Formula & System & Functional & Remark & Result \\
\hline
a free-standing (001) film of 6 cation layers cut from monoclinic (P21/c) Hf0.5Zr0.5O2 & Hf and Zr in alternate planes, 2×1 cell, bare, doped with 1 Y for Hf and 1 interstitial H per 53 Å² cell, dopants in the middle layers & r2SCAN+rVV10 & not checked against measurements & mean change on doping in the bond vectors of cation layer 1, counted from the face with the higher vacuum level before doping 0.04 Å; mean change on doping in the bond vectors of cation layer 2, counted from the face with the higher vacuum level before doping 0.11 Å; mean change on doping in the bond vectors of cation layer 3, counted from the face with the higher vacuum level before doping 0.12 Å; mean change on doping in the bond vectors of cation layer 4, counted from the face with the higher vacuum level before doping 0.05 Å; mean change on doping in the bond vectors of cation layer 5, counted from the face with the higher vacuum level before doping 0.02 Å; mean change on doping in the bond vectors of cation layer 6, counted from the face with the higher vacuum level before doping 0.01 Å \\
free-standing HfO$_2$ slab (parent phase: monoclinic P21/c, orientation: (001), cation layers: 6) & bare 2×1 supercell of 53 Å² with 1 Al substituting for Hf and 1 interstitial H, dopants in the surface cation layer & r2SCAN+rVV10 & not checked against measurements & average bond-vector change from doping in cation layer 1, counting from the doped side 0.46 Å; average bond-vector change from doping in cation layer 2, counting from the doped side 0.19 Å; average bond-vector change from doping in cation layer 3, counting from the doped side 0.05 Å; average bond-vector change from doping in cation layer 4, counting from the doped side 0.02 Å; average bond-vector change from doping in cation layer 5, counting from the doped side 0.01 Å; average bond-vector change from doping in cation layer 6, counting from the doped side 0.01 Å \\
free-standing HfO$_2$ slab (parent phase: monoclinic P21/c, orientation: ($\bar{1}$11), cation layers: 6) & 2x1 cell, bare film, Y-doped at 2 Hf sites with 1 O vacancy, cell area 87 Å², dopants in the 2nd cation layer & r2SCAN+rVV10 & not checked against measurements; includes a move of the O vacancy to the surface & average bond-vector change from doping in cation layer 1, counting from the doped side 0.47 Å; average bond-vector change from doping in cation layer 2, counting from the doped side 0.26 Å; average bond-vector change from doping in cation layer 3, counting from the doped side 0.10 Å; average bond-vector change from doping in cation layer 4, counting from the doped side 0.04 Å; average bond-vector change from doping in cation layer 5, counting from the doped side 0.02 Å; average bond-vector change from doping in cation layer 6, counting from the doped side 0.01 Å \\
free-standing ZrO$_2$ slab (parent phase: monoclinic P21/c, orientation: (001), cation layers: 6) & 2×1 cell, bare, 1 Hf_Zr per 54 Å² cell, dopants in the middle layers & r2SCAN+rVV10 & not checked against measurements & mean change on doping in the bond vectors of cation layer 1, counted from the surface, mean of both faces 0.00 Å; mean change on doping in the bond vectors of cation layer 2, counted from the surface, mean of both faces 0.01 Å; mean change on doping in the bond vectors of cation layer 3, counted from the surface, mean of both faces 0.01 Å \\